Crystal & System & Theory & Remark & Surface reaction energy ΔE, each adsorbate in its own cell [eV] \\
\hline
dissociation of adsorbed CH$_{3}$OH into adsorbed CH$_{2}$OH and H on CO-precovered Rh(111) (6.0 CO per nm²) & 1.01 nm² surface supercell & optB88-vdW//rev-vdW-DF2 & not checked against measurements & 0.13 \\
SiH$_{2}$N(CH$_{3}$)$_{2}$* → SiHN(CH$_{3}$)$_{2}$* + H* on Mo(321) & - & r²SCAN+rVV10//rev-vdW-DF2 & not checked against measurements & -0.64 \\